DFT results

Crystal, Case, Functional, Internuclear separation R(Ti–F) [Å]
gaseous TiF⁻, "triplet, anion of: titanium monofluoride", ωB97X-D3(BJ), 1.871